crystal & space group & case & method & remark & result \\
\hline
InNiLi$_{2}$ & No. 216 & - & vdW-DF-cx & - & DOS near E$_{F}$ (about ±0.2 eV) 0.480 states/eV per atom; mean Fermi velocity ⟨v$_{F}$⟩ 6.617 10⁵ m/s; Voigt–Reuss–Hill shear modulus 29.24 GPa; polycrystalline Young's modulus (Hill) 75.86 GPa; C$_{11}$ 80.65 GPa; C$_{12}$ 53.13 GPa \\
PtMnGe & No. 194 & - & DFT-PBEsol & - & DOS near E$_{F}$ (about ±0.2 eV) 0.589 states/eV per atom; spin polarization near E$_{F}$ -25.41 %; maximum spin magnetic moment on a single atom 3.352 Bohr magnetons; orbital magnetic moment of the most magnetic element 0.007 Bohr magnetons; Voigt–Reuss–Hill shear modulus 38.51 GPa; polycrystalline Young's modulus (Hill) 106.5 GPa \\
TaK$_{2}$Br$_{6}$ & No. 225 & uniaxial strain ∥ [110]: +2.4% & MS0 & - & DOS near E$_{F}$ (about ±0.2 eV) 1.007 states/eV per atom \\
V2MoGe6 & C222 & - & r2SCAN+D3(BJ) & - & DOS near E$_{F}$ (about ±0.2 eV) 0.474 states/eV per atom \\
HgKCl$_{3}$ & No. 221 & - & DFT (r2SCAN) & - & DOS near E$_{F}$ (about ±0.2 eV) 0.096 states/eV per atom; Voigt–Reuss–Hill shear modulus 10.75 GPa; polycrystalline Young's modulus (Hill) 29.19 GPa; C$_{11}$ 56.14 GPa; C$_{12}$ 23.08 GPa; C$_{44}$ 8.01 GPa \\
NbZr$_{4}$N$_{4}$ & No. 87 & - & DFT-PBEsol & - & DOS near E$_{F}$ (about ±0.2 eV) 0.348 states/eV per atom; Voigt–Reuss–Hill shear modulus 140.2 GPa; polycrystalline Young's modulus (Hill) 352.1 GPa; C$_{11}$ 462.6 GPa; C$_{12}$ 168.9 GPa; C$_{13}$ 103.8 GPa \\
ordered Cd$_{0.75}$Zn$_{0.25}$S$_{0.75}$Se$_{0.25}$ & No. 123 & - & DFT-PBEsol & - & DOS near E$_{F}$ (about ±0.2 eV) 0.192 states/eV per atom; Voigt–Reuss–Hill shear modulus 37.27 GPa; polycrystalline Young's modulus (Hill) 97.33 GPa; C$_{11}$ 137.7 GPa; C$_{12}$ 54.48 GPa; C$_{13}$ 55.55 GPa \\
ZnPd$_{2}$Ca$_{2}$ & No. 71 & +3.6% [010]/[100] shear strain & DFT (r2SCAN) & - & DOS near E$_{F}$ (about ±0.2 eV) 0.396 states/eV per atom; ΔE vs. the undeformed cell 3.009 meV per atom; shear component of the stress tensor 1.338 GPa \\
FeNaP & No. 129 & at 1.5 gigapascals & DFT (r2SCAN) & - & DOS near E$_{F}$ (about ±0.2 eV) 0.366 states/eV per atom \\
Cu$_{3}$Cr & No. 59 & in the CrRh$_{3}$ lattice & DFT-PBEsol & - & DOS near E$_{F}$ (about ±0.2 eV) 0.679 states/eV per atom; spin polarization near E$_{F}$ 22.46 %; maximum spin magnetic moment on a single atom 3.221 Bohr magnetons \\
Sn$_{4}$Co & No. 125 & - & hybrid DFT (HSE06) & doubtful & DOS near E$_{F}$ (about ±0.2 eV) 0.241 states/eV per atom \\
Sn$_{4}$InNi$_{2}$Au & No. 164 & - & DFT (r2SCAN) & - & DOS near E$_{F}$ (about ±0.2 eV) 0.396 states/eV per atom \\
KCaNb2O6 & Cmmm & +4.5% shear strain between [010] and [001] & optB86b-vdW & - & DOS near E$_{F}$ (about ±0.2 eV) 0.181 states/eV per atom \\
NbTaZrSb & No. 139 & - & DFT-PBEsol & - & DOS near E$_{F}$ (about ±0.2 eV) 0.684 states/eV per atom; Voigt–Reuss–Hill shear modulus 67.04 GPa; polycrystalline Young's modulus (Hill) 176.0 GPa; C$_{11}$ 271.1 GPa; C$_{12}$ 91.31 GPa; C$_{13}$ 99.17 GPa \\
CaLaGaGe & Amm2 & - & vdW-DF3-opt1 & - & DOS near E$_{F}$ (about ±0.2 eV) 0.494 states/eV per atom; mean Fermi velocity ⟨v$_{F}$⟩ 3.096 10⁵ m/s \\
FeCo2Ni & I-4m2 & - & TM & - & DOS near E$_{F}$ (about ±0.2 eV) 0.759 states/eV per atom; mean Fermi velocity ⟨v$_{F}$⟩ 3.590 10⁵ m/s; spin polarization near E$_{F}$ -59.56 %; maximum spin magnetic moment on a single atom 2.625 Bohr magnetons \\
MoLiPO & No. 51 & under biaxial strain of +2.4% in the (100) plane, other dimensions fixed & vdW-DF2 & - & DOS near E$_{F}$ (about ±0.2 eV) 0.663 states/eV per atom \\
In$_{2}$Au$_{2}$Fe & No. 164 & - & DFT (r2SCAN) & - & DOS near E$_{F}$ (about ±0.2 eV) 0.370 states/eV per atom; spin polarization near E$_{F}$ -37.03 %; maximum spin magnetic moment on a single atom 3.169 Bohr magnetons \\
Ba$_{4}$AsS$_{3}$ & No. 221 & biaxially strained by +3.6% in the (111) plane & DFT (r2SCAN) & - & DOS near E$_{F}$ (about ±0.2 eV) 0.574 states/eV per atom; ⟨σ$_{∥}$⟩ (tension positive) 2.091 GPa \\
Al$_{3}$As$_{2}$Se & No. 164 & - & DFT (r2SCAN) & - & DOS near E$_{F}$ (about ±0.2 eV) 0.159 states/eV per atom \\
Al$_{5}$N$_{2}$P$_{2}$Sb & No. 119 & - & DFT (LDA) & doubtful & DOS near E$_{F}$ (about ±0.2 eV) 0.158 states/eV per atom \\
Zn$_{6}$FePtBa$_{2}$ & No. 225 & at 8 gigapascals & DFT (r2SCAN) & - & DOS near E$_{F}$ (about ±0.2 eV) 0.445 states/eV per atom \\
TaCu3Al & Cmcm & - & DFT (r2SCAN) & - & DOS near E$_{F}$ (about ±0.2 eV) 0.347 states/eV per atom; Voigt–Reuss–Hill shear modulus 60.07 GPa; polycrystalline Young's modulus (Hill) 161.6 GPa; Poisson's ratio (Hill) 0.345; speed of sound (longitudinal, polycrystalline) 5.064 km/s; speed of sound (shear waves, polycrystal) 2.462 km/s \\
Ag$_{2}$AuPt & No. 166 & uniaxial strain ∥ [0001]: +1.2% & DFT-PBEsol & - & DOS near E$_{F}$ (about ±0.2 eV) 0.338 states/eV per atom; mean Fermi velocity ⟨v$_{F}$⟩ 9.586 10⁵ m/s; applied uniaxial stress (σ > 0 for tension) 2.078 GPa \\
PbBiBa$_{2}$S$_{6}$ & No. 123 & - & DFT (LDA) & - & DOS near E$_{F}$ (about ±0.2 eV) 0.441 states/eV per atom \\
Fe$_{2}$CrCSn & No. 123 & under biaxial strain of +2% in the (001) plane, other dimensions fixed & DFT (r2SCAN) & - & DOS near E$_{F}$ (about ±0.2 eV) 0.686 states/eV per atom; spin polarization near E$_{F}$ -14.56 %; maximum spin magnetic moment on a single atom 2.381 Bohr magnetons \\
PdUSb & No. 194 & - & PBEsol+SOC & doubtful: this method may have relaxed the cell to another structure than the given one & DOS near E$_{F}$ (about ±0.2 eV) 1.633 states/eV per atom \\
PtFe$_{9}$ & No. 187 & in the Ru$_{9}$Pt lattice & optB88-vdW & - & DOS near E$_{F}$ (about ±0.2 eV) 1.508 states/eV per atom; spin polarization near E$_{F}$ -76.63 %; maximum spin magnetic moment on a single atom 2.726 Bohr magnetons \\
L12 Pt$_{3}$Ge & - & - & MS-B86bl & - & DOS near E$_{F}$ (about ±0.2 eV) 0.376 states/eV per atom; mean Fermi velocity ⟨v$_{F}$⟩ 3.421 10⁵ m/s \\
Co3Al2 & R-3m & +1.6% uniaxial strain along [0001] & DFT-PBEsol & - & DOS near E$_{F}$ (about ±0.2 eV) 1.108 states/eV per atom; spin polarization near E$_{F}$ -68.54 %; maximum spin magnetic moment on a single atom 0.918 Bohr magnetons; ΔE vs. the undeformed cell 2.461 meV per atom; applied uniaxial stress (σ > 0 for tension) 4.139 GPa \\
RhIr$_{3}$ & No. 139 & - & rMS-RPBEl & - & DOS near E$_{F}$ (about ±0.2 eV) 0.953 states/eV per atom; mean Fermi velocity ⟨v$_{F}$⟩ 5.729 10⁵ m/s \\
MnRuSe2 & P-4m2 & - & r2SCAN+rVV10 & doubtful & DOS near E$_{F}$ (about ±0.2 eV) 0.425 states/eV per atom; mean Fermi velocity ⟨v$_{F}$⟩ 4.176 10⁵ m/s; spin polarization near E$_{F}$ 17.38 %; maximum spin magnetic moment on a single atom 3.351 Bohr magnetons \\